| Compound | Symmetry | System | Method | Remark | Result | observed |
|---|---|---|---|---|---|---|
| rutile VO2 | - | F atom occupying an O lattice site, dopant: F, 6.25% | r²SCAN | - | D(E) averaged from about 0.4 eV below to about 0.4 eV above E_F 0.361 states/eV per atom; spin polarization ratio near the Fermi energy 99.49 %; net μ_spin per cell 9 Bohr magnetons; maximum atom-resolved spin moment 1.060 Bohr magnetons | - |
| L12 LaPb3 | Pm-3m | (111) surface, 8.6 Å film | WC | doubtful: it includes the strain energy of another functional's geometry | γ_surf 0.59 J/m^2 | - |
| WSe2 | - | 2D sheet | WC | - | electron affinity χ 3.54 eV | - |
| rock-salt SrS | Fm-3m | (001) surface, 12.0 Å film | HSE06@PBE | - | electron affinity χ 1.71 eV | - |
| Pt3Fe | P4/mmm, tetragonal | neutral Fe monovacancy, supercell of 32 atoms, under platinum-rich conditions | SevenNet-0 (machine-learned potential) | - | defect formation energy 0.57 eV | - |
| 211 MAX phase V2AlC | - | - | LDA | - | D(E) averaged from about 0.4 eV below to about 0.4 eV above E_F 0.547 states/eV per atom | - |
| Li2AgCu2Cl5 | C2/m | - | GGA-PBE | - | formation energy -1.09 eV atom⁻¹ | - |
| Si2CGe | Cm, monoclinic | neutral Ge monovacancy (site 2 of 3), 36-atom cell, chemical potentials of the pure elements | GGA-PBEsol | doubtful | defect formation energy 0.97 eV | - |
| Pb6S5Se | P-3m1 | (10-10) surface, 11.1 Å film | GGA-PBEsol | - | VBM depth below vacuum 4.93 eV | - |
| rutile SnO2 (100) | P42/mnm, tetragonal | slab thickness = 9.5 Å | GGA-PBEsol | - | electron affinity χ 6.51 eV | SnO2 (P42/mnm): electron affinity 4.8 eV |
| GaAlO3 | Cm, monoclinic | neutral Ga monovacancy (6-fold site), 30-atom cell, chemical potentials of the pure elements | PET-OMat-S (machine-learned potential) | - | defect formation energy 9.13 eV | - |
| L21 Co2CrSi | - | As atom occupying a Si lattice site, 1 out of 8 | GGA-PBE | doubtful: the average over energy may be far from the value at the Fermi level itself, and can even change the other way | spin polarization ratio near the Fermi energy 76.32 % | - |